{"compound": "wurtzite AlN", "space_group": "P63mc", "system": "As on Al's site, charge +2, no free-carrier scattering, 1e20 defects/cm³", "method": "PBEsol (partly with r²SCAN force constants) + T-matrix and Boltzmann transport", "remark": "the same calculation in r2SCAN missed its lab check on dopants that give free carriers; the defect's scattering is probably a little low", "lattice thermal conductivity at 300 K (perpendicular to c) [W/(m K)]": 166, "lattice thermal conductivity at 300 K (along c) [W/(m K)]": 159}
{"compound": "the reaction N2H4* → 2 NH2* on Mo(110) precovered with 6.2 Br per nm²", "system": "1.12 nm² cell", "method": "harmonic transition-state theory on optB88-vdW//rev-vdW-DF2", "remark": "the same calculation in rev-vdW-DF2 missed its lab check on clean surfaces' barriers", "log10 of the forward rate constant in s⁻¹ (200 °C)": 8.8, "log10 of the forward rate constant in s⁻¹ (300 °C)": 9.6, "log10 of the forward rate constant in s⁻¹ (400 °C)": 10.2, "log10 of the backward rate constant in s⁻¹ (300 °C, per site at unit coverages)": -13.6}
{"compound": "non-crystalline Ga-Zn oxide of metal composition Ga:Zn = 1:1", "system": "H atom (neighbours Zn at 1.76 Å (which has 4 O), Zn at 1.89 Å (4 O); nearest O at 2.27 and 2.30 Å) with the most spin in its sphere at interstitial H (charge 0; as H on metal; nearest metals Zn at 1.8 Å, Zn at 1.9 Å, Ga at 2.5 Å, Ga at 3.2 Å and Zn at 3.5 Å)", "method": "LAK on r²SCAN geometries", "remark": "a learned potential made the glass; the structure isn't a minimum in HSE06; this form is never the stable one in HSE06", "net s spin on the atom (in its PAW sphere) [electrons]": 0.208}
{"compound": "[Ru(H₂O)₆]³⁺(aq) + HPO₄²⁻(aq) ⇌ [Ru(HPO₄)(H₂O)₅]⁺(aq) + H₂O", "system": "ligand, in any protonation state: phosphate", "method": "PBE0-D3(BJ)/SMD//B3LYP-D4 with 12 explicit outer waters", "remark": "the same calculation in ωB97M-V/SMD missed its lab check; the method's mean absolute error on like measurements is 2.2 log units", "log10 of the binding constant at 25 °C": 9.1}
{"compound": "the aqueous cleavage of the V-O bond of VO(OH)2-OVO(OH)2 (a cluster model of V2O5) by water", "system": "3 further explicit waters, in pure water, hydrolysis", "method": "ωB97M-V/SMD//B3LYP-D4", "remark": "this method missed its lab check; the metal has fewer neighbors than in many solids, so may react far more easily than its film; the metal may hold too few waters; ωB97M-V's barriers on metals are below measured ones; forms with a further bridge, which can be much lower, were left out", "Gibbs energy barrier at 25 °C (largest rise from the reactants or any minimum reached first) [kJ/mol]": 67.3, "log10 of the Eyring rate per bond in s⁻¹ (25 °C, in pure water)": 1.0}
{"compound": "non-crystalline Ga-Zn oxide of metal composition Ga:Zn = 1:5", "system": "O atom (bonded to 4 Zn; 3.06 Å from the defect) at interstitial H (charge -1; as a hydroxyl; nearest metals Zn at 2.2 Å, Ga at 2.3 Å, Zn at 2.5 Å, Zn at 2.6 Å and Zn at 2.7 Å)", "method": "DFT (r2SCAN)", "remark": "not checked against measurements; a learned potential made the glass; metals trap two of the electrons, and in HSE06 such forms are almost never as stable as charge +1; includes a lasting rearrangement of the glass; without the cell's charged background, about 0.2 eV higher per unit of positive charge; with the core hole its sign may differ", "initial-state O 1s binding-energy shift (relative to its element's mean in the defect-free film) [eV]": -0.16, "initial-state O 1s binding-energy shift (relative to the same atom without the defect) [eV]": -0.14}
{"compound": "W(NH₂)F₅···SiF(NH₂)₃ product complex formed from WF₆ and Si(NH₂)₄ in the gas phase", "system": "singlet; second reactant: a molecular model of an amino group; surface modeled: silicon nitride", "method": "r²SCAN-D4//ωB97X-D3(BJ)", "remark": "not checked against measurements", "enthalpy at 298 K relative to the separated reactants [kJ/mol]": -80.4}
{"compound": "one added water molecule (whole or as two hydroxyls) in amorphous In-Ga-Zn oxide (In:Ga:Zn = 2:1:1)", "method": "DFT (r2SCAN)", "remark": "a learned potential made the glass; not checked against measurements, and a related check on crystals missed", "standard deviation over sites beside voids of the energy as two hydroxyls less that as the whole molecule [eV]": 0.31}
{"compound": "pristine Co(0001)", "system": "reaction MoOCl4 → MoOCl3* + Cl*, 0.84 nm² cell", "method": "r²SCAN+rVV10", "remark": "its electronic state is in doubt", "Mo-Cl distance at the transition state (a bond that the reaction breaks) [Å]": 3.15, "lower bound on the transition state's imaginary frequency [cm-1]": 99}
{"compound": "InGaZnO4", "space_group": "P2/m", "system": "Ag on Ga's site, Ga and Zn ordered in rows, charge +1, spin 1/2, about Cs symmetry, nucleus: In with 6 O at 2.13 to 2.23 Å, 4.86 Å from the atom with the most spin, mean of 2 alike", "method": "r²SCAN on HSE06 geometries", "remark": "the sign means little, as η is near 1", "quadrupole coupling eQVzz/h of ¹¹⁵In [MHz]": 149}
{"compound": "Cl at the Σ7 (21-30)[0001] symmetric tilt grain boundary in hcp Ru", "system": "substituting for Ru 0.4 Å from the boundary plane, one solute atom per 0.61 nm²", "method": "DFT (r2SCAN)", "remark": "this method missed its lab check", "segregation energy from a substitutional site in bulk Ru (negative if bound) [eV]": -2.16}
{"compound": "perovskite (SrTiO₃)_8 containing 1 Sr-site La and 1 Ti-site Al", "system": "one quasi-random cell, stress-free, space group P1, pseudocubic axes a ≤ b ≤ c", "method": "r²SCAN+rVV10", "remark": "this method missed its lab check; the cell is polar, so this may be a frozen ferroelectric's response; omits the quantum motion that keeps real SrTiO3 non-polar", "soft-mode frequency along a [cm-1]": 67, "soft-mode frequency along b [cm-1]": 67, "soft-mode frequency along c [cm-1]": 67, "soft-mode share of the ionic permittivity along a": 0.10, "soft-mode share of the ionic permittivity along b": 0.40, "soft-mode share of the ionic permittivity along c": 0.48}